the gas-phase ion-pair formation e⁻ + SiMe(NC4H8) → Si(NC4H8)⁺ + CH3⁻ + e⁻, ligand: pyrrolidino; B2GP-PLYP-D3(BJ)//ωB97X-D3(BJ) (remark: not checked against measurements); minimum energy thermochemically required for the reaction at 0 K 9.25 eV
gas-phase ion-pair formation e⁻ + Co(OMe) → Co⁺ + OCH3⁻ + e⁻; CCSD(T)//ωB97X-D3(BJ) (remark: not checked against measurements; a ground state's spin is unsure); minimum energy thermochemically required for the reaction at 0 K 9.08 eV
gas-phase dissociative electron attachment e⁻ + GaMe(OMe)2 → GaMe(OMe)⁻ + OCH3; ωB97M-V//ωB97X-D3(BJ) (remark: not checked against measurements); minimum energy thermochemically required for the reaction at 0 K 2.33 eV
the gas-phase ion-pair formation e⁻ + MoFCl4 → MoCl4⁺ + F⁻ + e⁻; B2GP-PLYP-D3(BJ)//ωB97X-D3(BJ) (remark: not checked against measurements); minimum energy thermochemically required for the reaction at 0 K 8.63 eV
gas-phase dissociative electron attachment e⁻ + SeH(iPr) → Se(iPr)⁻ + H; ωB97M-V//ωB97X-D3(BJ) (remark: not checked against measurements); minimum energy thermochemically required for the reaction at 0 K 1.37 eV
gas-phase dissociative electron attachment e⁻ + In(Me-amd) → In⁻ + Me-amd, Me-amd: N,N'-dimethylacetamidinato; CCSD(T)//ωB97X-D3(BJ) (remark: not checked against measurements; an atom's spin-orbit lowering may be too small); minimum energy thermochemically required for the reaction at 0 K 3.00 eV
the gas-phase ion-pair formation e⁻ + Zn(OMe) → Zn⁺ + OCH3⁻ + e⁻; r2SCAN-D4//ωB97X-D3(BJ) (remark: not checked against measurements); minimum energy thermochemically required for the reaction at 0 K 9.26 eV
reaction Mo(CO)3(PF3)(g) + e⁻ → Mo(CO)3⁻(g) + PF3(g); B2GP-PLYP-D3(BJ)//ωB97X-D3(BJ) (remark: not checked against measurements); minimum energy thermochemically required for the reaction at 0 K 0.22 eV
the gas-phase dissociative ionization e⁻ + CH3F → CH2F⁺ + H + 2 e⁻; ωB97M-V//ωB97X-D3(BJ); minimum energy thermochemically required for the reaction at 0 K 13.22 eV
dissociative ionization of gas-phase IrCl(PF3) by electron impact to give Ir(PF3)⁺ + Cl + 2e⁻; r2SCAN-D4//ωB97X-D3(BJ) (remark: not checked against measurements); minimum energy thermochemically required for the reaction at 0 K 11.80 eV
gas-phase dissociative electron attachment e⁻ + In(OiPr) → In + OiPr⁻; r2SCAN-D4//ωB97X-D3(BJ) (remark: not checked against measurements); minimum energy thermochemically required for the reaction at 0 K 1.70 eV
gas-phase dissociative electron attachment e⁻ + Hf(iPr)Cl3 → Hf(iPr)Cl2⁻ + Cl; r2SCAN-D4//ωB97X-D3(BJ) (remark: not checked against measurements); minimum energy thermochemically required for the reaction at 0 K 4.66 eV
reaction SiCl3(NCO)(g) + e⁻ → SiCl2(NCO)(g) + Cl⁻(g); PBE0-D3(BJ)//ωB97X-D3(BJ) (remark: not checked against measurements); minimum energy thermochemically required for the reaction at 0 K 1.11 eV
gas-phase dissociative electron attachment e⁻ + GeH2(OMe) → GeH(OMe)⁻ + H; PBE0-D3(BJ)//ωB97X-D3(BJ) (remark: not checked against measurements); minimum energy thermochemically required for the reaction at 0 K 1.08 eV
gas-phase dissociative electron attachment e⁻ + Hf(NMe2)3(OEt) → Hf(NMe2)3 + OEt⁻; r2SCAN-D4//ωB97X-D3(BJ) (remark: not checked against measurements); minimum energy thermochemically required for the reaction at 0 K 3.53 eV
the gas-phase dissociative ionization e⁻ + TaO2(OH) → TaO2⁺ + OH + 2 e⁻; CCSD(T)//ωB97X-D3(BJ) (remark: not checked against measurements); minimum energy thermochemically required for the reaction at 0 K 13.47 eV
gas-phase dissociative ionization e⁻ + PO(OMe)2 → PO(OMe) + OCH3⁺ (rearranged) + 2 e⁻; B2GP-PLYP-D3(BJ)//ωB97X-D3(BJ) (remark: not checked against measurements); minimum energy thermochemically required for the reaction at 0 K 9.04 eV
reaction Mo(CO)(PH3)(g) + e⁻ → Mo(CO)⁻(g) + PH3⁺(g) + e⁻; PBE0-D3(BJ)//ωB97X-D3(BJ) (remark: not checked against measurements; a ground state's spin is unsure; the neutral has a lower form); minimum energy thermochemically required for the reaction at 0 K 10.13 eV
gas-phase dissociative electron attachment e⁻ + InMe2(acac) → InMe2 + acac⁻, acac: acetylacetonato; B2GP-PLYP-D3(BJ)//ωB97X-D3(BJ) (remark: not checked against measurements); minimum energy thermochemically required for the reaction at 0 K 1.43 eV
reaction YI2(OH)(g) + e⁻ → YI2⁻(g) + OH(g); r2SCAN-D4//ωB97X-D3(BJ) (remark: not checked against measurements); minimum energy thermochemically required for the reaction at 0 K 4.14 eV
the gas-phase dissociative electron attachment e⁻ + Rh(EtCp)(C2H4) → Rh(C2H4) + EtCp⁻; B2GP-PLYP-D3(BJ)//ωB97X-D3(BJ) (remark: not checked against measurements); minimum energy thermochemically required for the reaction at 0 K 1.85 eV
reaction GaH(OH)(g) + e⁻ → Ga(OH)(g) + H⁻(g); B2GP-PLYP-D3(BJ)//ωB97X-D3(BJ) (remark: not checked against measurements); minimum energy thermochemically required for the reaction at 0 K 0.48 eV
gas-phase electron-impact dissociative ionization Si2H3 + e⁻ → H⁺ + SiHSiH + 2e⁻, parent molecule: disilenyl radical; B2GP-PLYP-D3(BJ)//ωB97X-D3(BJ) (remark: not checked against measurements); minimum energy thermochemically required for the reaction at 0 K 15.74 eV
the gas-phase dissociative ionization e⁻ + HfF(OH)3 → HfF(OH)2 + OH⁺ + 2 e⁻; CCSD(T)//ωB97X-D3(BJ) (remark: not checked against measurements); minimum energy thermochemically required for the reaction at 0 K 18.64 eV
neutral loss of HCHO on electron ionization of gaseous OCH2CF3 (products: CF3⁺ + HCHO + 2 e⁻), parent molecule: 2,2,2-trifluoroethoxyl radical; r2SCAN-D4//ωB97X-D3(BJ) (remark: not checked against measurements); minimum energy thermochemically required for the reaction at 0 K 10.00 eV
the gas-phase dissociative ionization e⁻ + ZrI4 → ZrI3⁺ + I + 2 e⁻; PBE0-D3(BJ)//ωB97X-D3(BJ) (remark: not checked against measurements; includes a large, rough spin-orbit shift); minimum energy thermochemically required for the reaction at 0 K 10.77 eV
gas-phase dissociative electron attachment e⁻ + LaH(vinyl)2 → La(vinyl)2⁻ + H; r2SCAN-D4//ωB97X-D3(BJ) (remark: not checked against measurements); minimum energy thermochemically required for the reaction at 0 K 2.26 eV
gas-phase dissociative electron attachment e⁻ + HfMeCl → HfCl + CH3⁻; CCSD(T)//ωB97X-D3(BJ) (remark: not checked against measurements; spin-contaminated); minimum energy thermochemically required for the reaction at 0 K 2.94 eV
gas-phase dissociative ionization e⁻ + Ti(OMe)4(OH2) → Ti(OMe)4 + H2O⁺ + 2 e⁻; PBE0-D3(BJ)//ωB97X-D3(BJ) (remark: not checked against measurements); minimum energy thermochemically required for the reaction at 0 K 12.69 eV
reaction V(SH)2(g) + e⁻ → V(SH)⁻(g) + SH(g); B2GP-PLYP-D3(BJ)//ωB97X-D3(BJ) (remark: not checked against measurements); minimum energy thermochemically required for the reaction at 0 K 2.47 eV
gas-phase dissociative electron attachment e⁻ + HfCl3(NMe2) → HfCl3⁻ + NMe2; CCSD(T)//ωB97X-D3(BJ) (remark: not checked against measurements); minimum energy thermochemically required for the reaction at 0 K 2.83 eV
F⁻ formation from gaseous CoHF by electron-induced ion-pair dissociation, leaving CoH⁺; r2SCAN-D4//ωB97X-D3(BJ) (remark: not checked against measurements); minimum energy thermochemically required for the reaction at 0 K 9.83 eV